hybrid DFT (HSE06) run on In2Ga3P4Sb in #1, neutral point defect V_In (site 1 of 2), 30-atom cell, chemical potentials of the pure elements (remark: doubtful) finished: energy of formation = 4.21 eV
DFT (PBEsol) run on MgZn3S2Se2 in Pm finished: formation energy = -0.88 eV per atom
DFT (r2SCAN) run on ω-WB2, point defect Pd_W, 25% Pd substitution finished: length of lattice vector a = 3.000 Å, length of lattice vector c = 14.26 Å, ⟨d⟩ from the doped site to its 10 NNs = 2.482 Å, volume change per atom = 1.456 %
DFT (r2SCAN) run on TaAu2Cu (110) in #99, slab thickness = 10.1 Å finished: DOS near EF (about ±0.2 eV) = 0.616 states/eV per atom
hybrid DFT (HSE06) run on geikielite (MgTiO3) in R-3, (10-11) surface, 12.5 Å film finished: average nearest-neighbour interatomic distance = 1.866 Å, separation of the film's two opposite outermost atomic planes = 11.89 Å, closest atom–atom distance = 1.728 Å
HISS run on La2ZnGa2 in #12 finished: theoretical VBM–CBM gap = 0.00 eV
DFT (r2SCAN) run on Cs2Ni3S4 in #194, point defect Se_S (site 1 of 2), sublattice concentration 1/16 finished: length of lattice vector a = 5.865 Å, length of lattice vector c = 15.26 Å, ⟨d⟩ from the doped site to its 3 NNs = 2.325 Å, volume change per atom = 0.662 %
DFT (r2SCAN) run on Mo4Cr3 (100) in #139, slab thickness = 4.5 Å finished: work function φ = 3.98 eV